Simulation summary

According to LDA, the (100) surface of La2YNi2B2N3 [No. 139] (thickness t = 5.5 Å) (remark: doubtful: it includes the strain energy of another functional's geometry) has a surface energy of 1.95 J/m2.
At the HSE level, neutral interstitial aluminum (Al_i) in InGa5AlSb7 [No. 8] (supercell of 28 atoms) shows a calculated widest gap near the Fermi level of 0.527 eV and a calculated gap between filled and empty levels of 0.000 eV.
According to SOGGA, the (101) surface of MgHf4Zr5 [No. 123] (thickness t = 9.3 Å) (remark: doubtful: it includes the strain energy of another functional's geometry) has a surface energy of 1.93 J/m2.
According to r²SCAN, CdZn2S3 [No. 160] has a formation energy of -0.91 eV/atom.
According to HSE, CsHSe [No. 11] has a mean electron effective mass of 0.36 m_e.
At the LDA level, the (100) surface of Y3Sc2InN6 [No. 12] (thickness t = 15.0 Å) shows an ionization energy of 3.50 eV.
According to r²SCAN+D3(BJ), a neutral lithium vacancy (V_Li) in Li2ZnGeO4 [No. 31] (supercell of 32 atoms) has a net spin moment of the cell of 1 μB and a largest spin moment on one atom of 0.200 μB.
According to r²SCAN, gold on the magnesium site (Au_Mg) in MgTiF6 [No. 148] (1 out of 4) (remark: doubtful: the cell may not be fully relaxed) has a change in volume per atom of -5.451 %.
According to r²SCAN, Sr2InSn [Fm-3m] has a density of states within about 0.4 eV of the Fermi level of 0.556 states/eV per atom.
According to SevenNet-l3i5 (machine-learned potential), a neutral chlorine vacancy (V_Cl) (site 2 of 2) in Cs2NiCl5 [No. 107] (32-atom simulation cell, with respect to the elemental phases) has a formation energy of 0.05 eV.
According to MACE-MPA-0 (machine-learned potential), the (110) surface of HfZrAg [No. 123] (thickness t = 9.0 Å) has a surface energy of 1.56 J/m2.
At the r²SCAN level, Sc4TiN4 [I4/m] shows a density of states within about 0.2 eV of the Fermi level of 0.415 states/eV per atom.